Calculated properties

Task: estimate the HSEsol result for In2MnZnF6 (Fm-3m).
Answer: largest local magnetic moment (spin contribution) 4.440 μ_B

Task: estimate the PBEsol result for LuCoGaO4 (#8) (at 6 GPa).
Answer: largest local magnetic moment (spin contribution) 2.277 μ_B

Task: estimate the HSEsol result for GdLu5N6 (C2/m).
Answer: largest local magnetic moment (spin contribution) 6.951 μ_B

Task: estimate the r2SCAN result for CoIn2GeO6 (#146).
Answer: largest local magnetic moment (spin contribution) 2.681 μ_B